oxygen vacancy point defect in non-crystalline InGaZnO₄, model 1 (168 atoms/cell) by HISS (remark: a learned potential made the glass; not checked against measurements) → energy of the conduction band minimum relative to the (+2/0) transition level, between each charge state's most favourable site 0.21 eV